{"compound": "Si on an Al site at the Σ7 (321)[-111] symmetric tilt grain boundary of CsCl-structured NiAl", "system": "substitutional at an Al site 0.6 Å from the GB plane, one solute per 0.92 nm²", "method": "r2SCAN", "remark": "not checked against measurements", "segregation energy from a substitutional site in bulk NiAl (negative if bound) [eV]": -0.30}